Sb2S2Te (R3m), sheet, 1 layer; HISS (remark: doubtful); E_vac − E_CBM 3.9 eV
RbBa2TaO5 (Immm), (100) surface plane, thickness t = 6.1 Å; PBEsol; E_vac − E_CBM 1.4 eV